Computed values

We ran HSE06//r2SCAN+rVV10 on the removal of one surface atom as SiHF(g) on Si0.5Ge0.5(100)-(2×1) with one H per dimer atom, after adsorption of 0.8 HF per nm² (A = 1.23 nm² per surface cell) (remark: not checked against measurements; a rebuilt layer, which a real surface needn't reach; an upper bound; one random arrangement of the alloy) and found that its lowest-energy removal cost among the sites examined, any ligands taken off the surface is 4.12 eV.
We ran RPBE//r2SCAN+rVV10 on the removal of one surface atom as H2O(g) on rearranged form of amorphous SiO2 with F, after adsorbing 5.5 HF per nm² (1.45 nm² cell) (remark: not checked against measurements; a rebuilt layer, which a real surface needn't reach; an upper bound; one patch of a glass that a learned potential made) and found that its lowest-energy removal cost among the sites examined, any ligands taken off the surface is 0.35 eV.
We ran RPBE//r2SCAN+rVV10 on the removal of one surface atom as CuI2(g) on I-adsorbed Cu(110) (θ = 5.6 I/nm², initially adsorbate-free surface) (A = 0.72 nm² per surface cell) (remark: not checked against measurements; an upper bound) and found that its lowest-energy removal cost among the sites examined, any ligands taken off the surface is 2.82 eV.
We ran r2SCAN+rVV10 on the removal of one surface atom as Al(g) on N-adsorbed Al(111) (θ = 10.9 N/nm², initially adsorbate-free surface) (A = 0.83 nm² per surface cell) (remark: not checked against measurements; a rebuilt layer, which a real surface needn't reach; an upper bound) and found that its lowest-energy removal cost among the sites examined, any ligands taken off the surface is 4.83 eV.
When the removal of one surface atom as Ru(g) on initially clean RuAl(110) after adsorption of 4.0 S atoms per nm² (A = 1.00 nm² per surface cell) is calculated with RPBE//r2SCAN+rVV10 (remark: not checked against measurements; an upper bound; r2SCAN+rVV10's magnetism here may be an artefact), the lowest-energy removal cost among the sites examined, any ligands taken off the surface is 7.14 eV.
When the removal of one surface atom as SiI(g) on H-terminated Si(111) surface, one H atop each top Si atom, after I substitution of 5.2 H nm⁻² (A = 1.15 nm² per surface cell) is calculated with rev-vdW-DF2//r2SCAN+rVV10 (remark: not checked against measurements; an upper bound), the lowest-energy removal cost among the sites examined, any ligands taken off the surface is 5.57 eV.
When the removal of one surface atom as GeF4(g) on Ge(100)-p(2×2) + 6.3 HF/nm², adsorbed on the bare buckled-dimer surface (A = 1.28 nm² per surface cell) is calculated with rev-vdW-DF2//r2SCAN+rVV10 (remark: not checked against measurements; a rebuilt layer, which a real surface needn't reach; an upper bound), the lowest-energy removal cost among the sites examined, any ligands taken off the surface is 2.66 eV.
We ran rev-vdW-DF2//r2SCAN+rVV10 on the removal of one surface atom as GaF3(g) on GaN(0001) with 75% of the surface Ga atoms terminated by OH and 25% by H2O, after adsorption of 3.8 HF/nm² (A = 1.05 nm² per surface cell) (remark: not checked against measurements; a rebuilt layer, which a real surface needn't reach; an upper bound; the polar slab has an unscreened field; the starting surface has a lower form) and found that its lowest-energy removal cost among the sites examined, any ligands taken off the surface is 2.59 eV.
When the removal of one surface atom as ZnF2(g) on (10-10)-oriented wurtzite ZnO with 1.5 HF/nm² adsorbed on a previously adsorbate-free surface (A = 1.34 nm² per surface cell) is calculated with RPBE//r2SCAN+rVV10 (remark: not checked against measurements; an upper bound), the lowest-energy removal cost among the sites examined, any ligands taken off the surface is 2.26 eV.
We ran r2SCAN+rVV10 on the removal of one surface atom as NO(g) on initially clean TiN(100) after adsorption of 5.6 O atoms per nm² (A = 0.71 nm² per surface cell) (remark: not checked against measurements; a rebuilt layer, which a real surface needn't reach; an upper bound) and found that its lowest-energy removal cost among the sites examined, any ligands taken off the surface is 6.56 eV.
We ran RPBE//r2SCAN+rVV10 on the removal of one surface atom as RhO2(g) on initially bare Rh(100), after adsorbing 13.9 O per nm² (1.15 nm² cell) (remark: not checked against measurements; a rebuilt layer, which a real surface needn't reach; an upper bound; r2SCAN+rVV10's magnetism here may be an artefact) and found that its lowest-energy removal cost among the sites examined, any ligands taken off the surface is 2.70 eV.
We ran HSE06//r2SCAN+rVV10 on the removal of one surface atom as GaCl3(g) on amorphous InGaZnO4 with 12.0 HCl nm⁻² adsorbed on the clean surface (A = 1.16 nm² per surface cell) (remark: not checked against measurements; a rebuilt layer, which a real surface needn't reach; an upper bound; one patch of a glass that a learned potential made) and found that its lowest-energy removal cost among the sites examined, any ligands taken off the surface is 2.83 eV.
When the removal of one surface atom as NH3(g) on AlN(10-10), with one NH2 on each top Al and one H on each top N, after adsorbing 4.3 HF per nm² (A = 0.93 nm² per surface cell) is calculated with HSE06//r2SCAN+rVV10 (remark: not checked against measurements; an upper bound), the lowest-energy removal cost among the sites examined, any ligands taken off the surface is 0.35 eV.
We ran HSE06//r2SCAN+rVV10 on the removal of one surface atom as TiCl4(g) on initially bare rutile TiO2(110), after replacing 3.5 O per nm² by 2 Cl each (1.15 nm² cell) (remark: not checked against measurements; an upper bound; sensitive to the slab's thickness) and found that its lowest-energy removal cost among the sites examined, any ligands taken off the surface is 1.72 eV.
When the removal of one surface atom as AlCl3(g) on originally adsorbate-free amorphous Al2O3 following oxygen-to-chlorine exchange (5.4 O removed per nm², 2 Cl added per O removed) (A = 1.11 nm² per surface cell) is calculated with r2SCAN+rVV10 (remark: not checked against measurements; a rebuilt layer, which a real surface needn't reach; an upper bound; one patch of a glass that a learned potential made), the lowest-energy removal cost among the sites examined, any ligands taken off the surface is 1.48 eV.
When the removal of one surface atom as MoF5(g) on initially bare Mo(110), after adsorbing 21.5 F per nm² (0.84 nm² cell) is calculated with RPBE//r2SCAN+rVV10 (remark: not checked against measurements; a rebuilt layer, which a real surface needn't reach; an upper bound), the lowest-energy removal cost among the sites examined, any ligands taken off the surface is -0.08 eV.
When the removal of one surface atom as Ni(g) on initially clean NiAl(110) after adsorption of 4.3 Br atoms per nm² (A = 0.92 nm² per surface cell) is calculated with rev-vdW-DF2//r2SCAN+rVV10 (remark: not checked against measurements; an upper bound), the lowest-energy removal cost among the sites examined, any ligands taken off the surface is 5.57 eV.
We ran HSE06//r2SCAN+rVV10 on the removal of one surface atom as HfF4(g) on F-bearing a-HfO2 in a rearranged geometry after 1:2 exchange of O for F at 3.3 O sites/nm² (A = 1.20 nm² per surface cell) (remark: not checked against measurements; a rebuilt layer, which a real surface needn't reach; an upper bound; one patch of a glass that a learned potential made; the slab may be too thin) and found that its lowest-energy removal cost among the sites examined, any ligands taken off the surface is 2.16 eV.
We ran rev-vdW-DF2//r2SCAN+rVV10 on the removal of one surface atom as NH3(g) on HCl-dosed β-Si3N4(0001) with 6.0 nm⁻² NH2 and 6.0 nm⁻² NH, at HCl coverage 5.3 nm⁻² (A = 1.50 nm² per surface cell) (remark: not checked against measurements; an upper bound) and found that its lowest-energy removal cost among the sites examined, any ligands taken off the surface is 1.04 eV.
We ran rev-vdW-DF2//r2SCAN+rVV10 on the removal of one surface atom as ZrF4(g) on initially bare monoclinic ZrO2(-111), after adsorbing 5.3 HF per nm² (1.33 nm² cell) (remark: not checked against measurements; a rebuilt layer, which a real surface needn't reach; an upper bound) and found that its lowest-energy removal cost among the sites examined, any ligands taken off the surface is 5.77 eV.
We ran RPBE//r2SCAN+rVV10 on the removal of one surface atom as TaCl(g) on Cl-covered cubic TaN(100) at a coverage of 2.6 Cl atoms/nm², starting from the clean surface (A = 0.77 nm² per surface cell) (remark: not checked against measurements; an upper bound; the starting surface has a lower form) and found that its lowest-energy removal cost among the sites examined, any ligands taken off the surface is 7.09 eV.
We ran r2SCAN+rVV10 on the removal of one surface atom as InBr3(g) on initially bare bixbyite In2O3(111), after replacing 1.7 O per nm² by 2 Br each (1.78 nm² cell) (remark: not checked against measurements; an upper bound) and found that its lowest-energy removal cost among the sites examined, any ligands taken off the surface is 5.77 eV.
We ran rev-vdW-DF2//r2SCAN+rVV10 on the removal of one surface atom as LaCl3(g) on hydroxylated h-La2O3(0001) (rearranged, surface OH) after OH → Cl substitution at 5.0 nm⁻² (A = 1.20 nm² per surface cell) (remark: not checked against measurements; a rebuilt layer, which a real surface needn't reach; an upper bound) and found that its lowest-energy removal cost among the sites examined, any ligands taken off the surface is 6.55 eV.